Simulation summary

Formula; Symmetry; Functional; Enthalpy of formation [eV atom⁻¹]
scandium magnesium nitride (Sc₂Mg₁₂N₃); R-3m; r2SCAN; -0.62